Simulation summary

3C-silicon carbide, point defect $\mathrm{Si_{i}}$, 3C polytype, charge +2, spin 1, about C3v symmetry, nucleus: Si with 4 C at 1.82 to 2.01 Å and 1 Si at 2.38 Å, 2.38 Å from the atom with the most spin, mean of 3 alike | DD-PBE0 on HSE06 geometries (remark: the ground state is unsure; the cell is far too small for this state; the isotropic part lacks core polarization) | ²⁹Si isotropic hyperfine coupling constant: -2.18 MHz | axial spin-dipolar term b of the ²⁹Si A-tensor (A∥ = a$_{iso}$ + 2b): -0.66 MHz
diamond cubic Si (Fd-3m), Te on Si's site next to interstitial F, charge 0, spin 1/2, about C3v symmetry, nucleus: Si with 3 Si at 2.34 Å and 1 Te at 2.61 Å, with the most spin, mean of 3 alike | DD-PBE0 on HSE06 geometries (remark: the cell is far too small for this state; sensitive to the k-mesh; the isotropic part lacks core polarization) | ²⁹Si isotropic hyperfine coupling constant: -5.84 MHz | axial spin-dipolar term b of the ²⁹Si A-tensor (A∥ = a$_{iso}$ + 2b): -5.92 MHz